Calculated properties

ScAgIn₂ (Fm-3m) was studied in DFT-PBEsol, where its lowest ω_opt(Γ) (< 0 if imaginary) equals 89.02 1/cm.
Within MACE-MPA-0+D3(BJ) (machine-learned potential), C₁₂H₄N₄S₃ (Pna2₁) (at 1.5 GPa) is found to have a lowest ω_opt(Γ) (< 0 if imaginary) of 24.43 1/cm.
Pt₂PdNi₃ (P3m1) was studied in SevenNet-l3i5 (machine-learned potential), where its lowest ω_opt(Γ) (< 0 if imaginary) equals 13.32 1/cm.
Sr₂Ni₄CuSb₃ (P-4m2) was studied in SevenNet-l3i5 (machine-learned potential), where its lowest ω_opt(Γ) (< 0 if imaginary) equals -41.12 1/cm.
LuTi₃N₄ (P6₃/mmc) was studied in DFT-PBEsol, where its lowest ω_opt(Γ) (< 0 if imaginary) equals 70.03 1/cm.
Within MACE-MPA-0 (machine-learned potential), Mg2ZnCdSeTe3 (Pm) is found to have a lowest ω_opt(Γ) (< 0 if imaginary) of 33.19 1/cm.
Within SevenNet-0+D3(BJ) (machine-learned potential), Rb₂NaNbO₄ (I-42m) is found to have a lowest ω_opt(Γ) (< 0 if imaginary) of 65.07 1/cm.
Zn2Ti2SnO8 (C2/m) was studied in DFT-PBEsol, where its lowest ω_opt(Γ) (< 0 if imaginary) equals 62.85 1/cm, its orientationally averaged electronic relative permittivity ε_r,∞ equals 5.088 and its mean long-wavelength refractive index equals 2.256.
Within PET-OMat-S (machine-learned potential), NbWGe (P4/nmm) is found to have a lowest ω_opt(Γ) (< 0 if imaginary) of 93.10 1/cm.
chalcopyrite LiInTe₂ (I-42d) was studied in DFT-PBEsol, where its lowest ω_opt(Γ) (< 0 if imaginary) equals 38.30 1/cm, its orientationally averaged electronic relative permittivity ε_r,∞ equals 7.343 and its mean long-wavelength refractive index equals 2.710.
C18H18Br2N2O2 (P-1) (at 1 GPa) was studied in PET-MAD-S 1.6+D3(BJ) (machine-learned potential), where its lowest ω_opt(Γ) (< 0 if imaginary) equals 36.38 1/cm.
NpPt (Cmcm) ((001) biaxial strain, ε = +2%) was studied in PET-OMat-S (machine-learned potential), where its lowest ω_opt(Γ) (< 0 if imaginary) equals 49.53 1/cm.
Within DFT-PBEsol, Na₂LaYSe₄ (P2/m) is found to have a lowest ω_opt(Γ) (< 0 if imaginary) of 58.71 1/cm.
IrPtRh₄Ni₂Al₈ (Imm2) was studied in PET-OMat-S (machine-learned potential), where its lowest ω_opt(Γ) (< 0 if imaginary) equals 85.06 1/cm.
Within DFT-PBEsol, an isolated sheet of InSe is found to have a lowest ω_opt(Γ) (< 0 if imaginary) of 36.38 1/cm.
Within MACE-MPA-0 (machine-learned potential), Cd3P2O8 (P-1) is found to have a lowest ω_opt(Γ) (< 0 if imaginary) of -26.42 1/cm.
Within PET-MAD-S 1.6 (machine-learned potential), Ga4Al3As7 (R3) is found to have a lowest ω_opt(Γ) (< 0 if imaginary) of 86.69 1/cm.
Within MACE-MPA-0 (machine-learned potential), LaMnAl6 (P4/mmm) is found to have a lowest ω_opt(Γ) (< 0 if imaginary) of 97.36 1/cm.
LuGaO3 (Imma) was studied in WC, where its lowest ω_opt(Γ) (< 0 if imaginary) equals -105.6 1/cm.
VIr₂ (Cmcm) was studied in SevenNet-0 (machine-learned potential), where its lowest ω_opt(Γ) (< 0 if imaginary) equals 61.67 1/cm.
Within EAM (force field), Ti₂Ni₃Cu₃ (R32) is found to have a lowest ω_opt(Γ) (< 0 if imaginary) of 56.54 1/cm.
Ta₃Cu₅ (P4/mmm) was studied in EAM (force field), where its lowest ω_opt(Γ) (< 0 if imaginary) equals 55.76 1/cm.
Within HSE06+D3(BJ), C4H10O (P1) (at 1.5 GPa) (remark: doubtful: the cell isn't fully relaxed) is found to have a lowest ω_opt(Γ) (< 0 if imaginary) of 66.15 1/cm.
SrPbBi2 (P4/mmm) was studied in PET-OMAD-S (machine-learned potential), where its lowest ω_opt(Γ) (< 0 if imaginary) equals 43.30 1/cm.